Calculations on GeS2 (I-42d) (biaxially strained by +2% in the (100) plane, cell otherwise fixed) with GLLB-SC (remark: doubtful) yield a hole effective mass (harmonic mean over directions) of 0.797 m₀.